[PET-OMAD-S (machine-learned potential)] In2S2Se (space group I41md): formation energy = -0.50 eV atom⁻¹
[r²SCAN] cubic PtPdAl2 (space group Fm-3m): lattice parameter a = 6.115 Å, mass density = 10.32 g cm⁻³, nearest-neighbor distance averaged over all atoms = 2.648 Å
[rMGGAC] tetragonal BaYSe2F (space group P4/mmm): theoretical smallest direct gap = 2.603 eV
[HSE] tetragonal VNi2Si2 (space group I4/mmm): C44 = 71.92 GPa, maximum spin magnetic moment on a single atom = 1.349 μ_B
[r²SCAN] cubic Mn2CoAl (space group F-43m), uniaxially strained by +1% along [001], zero transverse strain: maximum spin magnetic moment on a single atom = 3.672 μ_B, E(ε) − E(0) = 0.698 meV/atom, σ_uniaxial (tensile > 0) = 1.621 GPa
[r²SCAN] NbRu3 (space group Pmm2), on the lattice of MoRu3: electronic density of states near the Fermi level (within about 0.2 eV) = 1.061 states/eV per atom, average vF = 3.776 10⁵ m/s, Drude ħω_p (rms average over x, y and z) = 6.418 eV, directionally averaged resistivity–mean free path product = 5.797 10⁻¹⁶ Ω m²
[GGA-PBEsol] tetragonal Ru2GeAl (space group P4/mmm): θD^el = 457.0 K
[GGA-PBEsol] Nb4Mn (space group I4/m) (remark: without LO-TO splitting): highest phonon wavenumber at q = 0 (without LO–TO splitting) = 258 1/cm